Sr2InNbO6 [P21/c]
functional: DFT (PBEsol)
ion-clamped dielectric constant: 4.76

tetragonal scheelite BiVO4 [I41/a]
functional: PBE+U
ion-clamped dielectric constant: 6.91

BaTe4O9 [C2/c]
functional: DFT-LDA
ion-clamped dielectric constant: 4.80

BaCoF₄ [Cmc2₁]
functional: PBE+U
ion-clamped dielectric constant: 2.53

brucite Mg(OH)2 [P-3m1], on the r2SCAN+D4 structure
functional: r2SCAN meta-GGA
ion-clamped dielectric constant: 2.52
measured: electronic permittivity 2.5 (brucite, single crystal, along c, square of measured refractive index)

LiAl(PO4)(OH) [P-1]
functional: HSEsol
ion-clamped dielectric constant: 2.62

scheelite SrWO4 [I41/a], on the r2SCAN structure
functional: r2SCAN with independent particles and HSE06's gap
ion-clamped dielectric constant: 3.65

K₂Mo₃O₁₀ [C2/c]
functional: HSEsol
ion-clamped dielectric constant: 2.98

Ca₂InNbO₆ [P2₁/c], on the r2SCAN+rVV10 structure
functional: r2SCAN meta-GGA
ion-clamped dielectric constant: 4.38

BaMnO₃ [P6₃mc]
functional: BLYP
ion-clamped dielectric constant: 5.44

ilmenite NiTiO₃, on the r2SCAN+D3 structure
functional: HSE06 hybrid DFT
remark: on the structure from r²SCAN+D3
ion-clamped dielectric constant: 5.18

wurtzite ZnS
functional: B3LYP
ion-clamped dielectric constant: 5.15
measured: ZnS (phase not stated): electronic permittivity 5.07 (square of refractive index, labelled sodium D line)

malayaite (CaSnSiO₅)
functional: r2SCANh
ion-clamped dielectric constant: 3.10

SmNbO4 [C2/c]
functional: HSE06 hybrid DFT
ion-clamped dielectric constant: 4.20

cubic Mg₂Sn, on the r2SCAN structure
functional: r2SCAN with independent particles and HSE06's gap
ion-clamped dielectric constant: 15.4
measured: electronic permittivity 15.5

rock-salt TmTe, 4f electrons in the valence
functional: PBEsol+U
ion-clamped dielectric constant: 9.40
measured: electronic permittivity 4.5